With r²SCAN with spin–orbit coupling, we obtain for conduction-band electrons in SSe₄Sr₅ [I4/mmm, No. 139] a S at carrier concentration 1e+18 cm⁻³ and T = 600 K of -580 uV/K, a S at carrier concentration 1e+19 cm⁻³ and T = 600 K of -383 uV/K, a S at carrier concentration 1e+20 cm⁻³ and T = 600 K of -194 uV/K and a S at carrier concentration 1e+21 cm⁻³ and T = 600 K of -60 uV/K. Calculations on FeIrO₆Zn [P-31c, No. 163] with r²SCAN+U yield a formation enthalpy of -1.10 eV per atom. With PBEsol with spin–orbit coupling, we obtain for LaNiZnSn2 [P4/nmm] a ħω_p of 4.0 eV, a ⟨v_F²⟩^(1/2) of 0.58 ×10⁶ m/s, a logarithmic moment ω_ln of the Eliashberg function of 9.9 meV, a ħω̄_2 of 14 meV, a λ⟨ω²⟩ of 55 meV² and a λ-weighted median phonon energy of 11 meV. Calculations on electrons in Ge2ON2 [Cmc21] with r²SCAN with spin–orbit coupling yield a S at carrier concentration 1e+18 cm⁻³ and T = 900 K of -493 uV/K, a S at carrier concentration 1e+19 cm⁻³ and T = 900 K of -297 uV/K and a S at carrier concentration 1e+20 cm⁻³ and T = 900 K of -125 uV/K.